DFT results

## low quartz (silicon dioxide), B<sub>i</sub>, spin magnetic moments of 0 and 1 μB in charge states -1 and -2, respectively, metastable in charge state -2
r²SCAN results
remark: such barriers missed their lab check, and real ones can be far lower
E<sub>b</sub>,n (classical, CC diagram, q = -1 before capture): 0.32 eV

## anatase TiO2 in I41/amd, Cu on Ti's site, net spin 4 μB at charge +1 and 3 μB at charge 0
HSE06 results
remark: the same atoms are lower as another defect; from an extrapolated curve; such barriers missed their lab check, and real ones can be far lower
E<sub>b</sub>,n (classical, CC diagram, q = +1 before capture): 1.10 eV
non-radiative electron-capture barrier by Marcus theory, starting from charge state +1: 0.73 eV

## polar orthorhombic hafnia in Pca2<sub>1</sub>, In<sub>Hf</sub>, spin state with total moment 1 μB for defect charge 0 and 0 μB for defect charge -1
HSE06 results
remark: the same atoms are lower as another defect; such barriers missed their lab check, and real ones can be far lower
E<sub>b</sub>,n (classical, CC diagram, q = 0 before capture): 1.91 eV

## zinc-blende GaP in F-43m, interstitial H, net spin 1 μB at charge 0 and 0 μB at charge -1, in a metastable form at charge -1
r²SCAN results
remark: one charge is never the lowest (negative U); from an extrapolated curve; such barriers missed their lab check, and real ones can be far lower
classical thermal barrier for hole capture from the 1D configuration-coordinate model, starting charge state -1: 1.61 eV

## monoclinic gallium(III) oxide, F<sub>O</sub>-V<sub>Ga</sub> associate, Ga site with 4 O neighbours at a mean 1.84 Å and O site with 3 Ga neighbours at a mean 1.91 Å, magnetic moment 3 μ_B at q = +1 and 2 μ_B at q = 0, metastable configuration at q = 0
HSE06 results
remark: the spin is unsure; from an extrapolated curve; such barriers missed their lab check, and real ones can be far lower
E<sub>b</sub>,n (classical, CC diagram, q = +1 before capture): 0.68 eV

## Si<sub>2</sub>N<sub>2</sub>O (disilicon dinitride oxide) in Cmc2<sub>1</sub>, Bi<sub>Si</sub>, spin state with total moment 1 μB for defect charge 0 and 0 μB for defect charge -1
DD-r2SCAN results
remark: from an extrapolated curve; such barriers missed their lab check, and real ones can be far lower
classical thermal barrier for hole capture from the 1D configuration-coordinate model, starting charge state -1: 1.85 eV

## corundum (aluminum oxide), Au<sub>Al</sub>, spin state with total moment 0 μB for defect charge +2 and 1 μB for defect charge +1
HSE06 results
remark: such barriers missed their lab check, and real ones can be far lower
classical thermal barrier for hole capture from the 1D configuration-coordinate model, starting charge state +1: 0.07 eV
E<sub>b</sub> (Marcus), hole capture, q = +1: 0.04 eV

## cubic gallium(III) arsenide, Au<sub>Ga</sub>, spin state with total moment 3 μB for defect charge +1 and 2 μB for defect charge 0
HSE06 results
remark: the spin is unsure; one charge would lose its carrier to a band; such barriers missed their lab check, and real ones can be far lower
classical thermal barrier for hole capture from the 1D configuration-coordinate model, starting charge state 0: 0.05 eV
E<sub>b</sub> (Marcus), hole capture, q = 0: 0.05 eV

## alpha-germanium, Bi<sub>Ge</sub>-P<sub>Ge</sub> associate, spin state with total moment 1 μB for defect charge +1 and 0 μB for defect charge 0
HISS results
remark: one charge is never the lowest (negative U); it has rearranged away from the named sites; one vibration describes it poorly; from an extrapolated curve; such barriers missed their lab check, and real ones can be far lower
E<sub>b</sub>,n (classical, CC diagram, q = +1 before capture): 0.20 eV

## cubic Y2O3 in Ia-3, Ni on Y's site, on the Y site with 6 O neighbours at a mean 2.28 Å, net spin 2 μB at charge -1 and 1 μB at charge -2, in a metastable form at charge -2
DD-r2SCAN results
remark: a real capture probably passes through an excited state; one vibration describes it poorly; such barriers missed their lab check, and real ones can be far lower
E<sub>b</sub>,n (classical, CC diagram, q = -1 before capture): 0.26 eV

## 2H-aluminum nitride, Ca<sub>Al</sub>-V<sub>N</sub> associate, spin state with total moment 0 μB for defect charge +2 and 1 μB for defect charge +1
DD-r2SCAN results
remark: such barriers missed their lab check, and real ones can be far lower
classical thermal barrier for hole capture from the 1D configuration-coordinate model, starting charge state +1: 0.15 eV
E<sub>b</sub> (Marcus), hole capture, q = +1: 0.10 eV

## 4H-silicon carbide, Sc<sub>Si</sub>-H<sub>i</sub> associate, Si site with quasi-cubic stacking, spin magnetic moments of 1 μB in the -1 charge state and 0 μB in the -2 charge state, with the -1 state in a metastable atomic configuration
HISS results
remark: one charge is never the lowest (negative U); such barriers missed their lab check, and real ones can be far lower
E<sub>b</sub>,n (classical, CC diagram, q = -1 before capture): 0.12 eV

## monoclinic zirconium dioxide in P2<sub>1</sub>/c, As<sub>O</sub>, O site in a shell of 3 Zr, mean radius 2.09 Å, charge states +1 and 0 with net moments of 0 μB and 1 μB respectively, the +1 state being metastable
DD-r2SCAN results
remark: it has rearranged away from the named sites; a lower electronic state was found; one charge is never the lowest (negative U); the carrier changes its orbital on the way; from an extrapolated curve; such barriers missed their lab check, and real ones can be far lower
E<sub>b</sub>,n (classical, CC diagram, q = +1 before capture): 0.03 eV

## β-Si3N4 in P63/m, Ge on Si's site next to Ge on Si's site, net spin 1 μB at charge -1 and 0 μB at charge -2, in a metastable form at charge -2
r²SCAN results
remark: one charge is never the lowest (negative U); from an extrapolated curve; such barriers missed their lab check, and real ones can be far lower
classical thermal barrier for hole capture from the 1D configuration-coordinate model, starting charge state -2: 2.49 eV

## BN in F-43m, B on N's site, net spin 1 μB at charge -1 and 0 μB at charge -2
r²SCAN results
remark: the carrier changes its orbital on the way; such barriers missed their lab check, and real ones can be far lower
E<sub>b</sub>,n (classical, CC diagram, q = -1 before capture): 0.29 eV
non-radiative electron-capture barrier by Marcus theory, starting from charge state -1: 0.32 eV
E<sub>b</sub> (Marcus), hole capture, q = -2: 2.18 eV

## MgO (magnesia) in Fm-3m, Rh<sub>Mg</sub>, spin state with total moment 1 μB for defect charge 0 and 2 μB for defect charge -1
DD-r2SCAN results
remark: the carrier changes its orbital on the way; such barriers missed their lab check, and real ones can be far lower
E<sub>b</sub>,n (classical, CC diagram, q = 0 before capture): 0.34 eV
non-radiative electron-capture barrier by Marcus theory, starting from charge state 0: 0.40 eV
E<sub>b</sub> (Marcus), hole capture, q = -1: 1.94 eV